Calculated properties

Formula  Space group  Functional  Result
InLiSeTe  #160  HSE06  computed min. direct gap 1.833 eV
NbPdTi₂  #225  SevenNet-0 (machine-learned potential)  compression modulus 149 GPa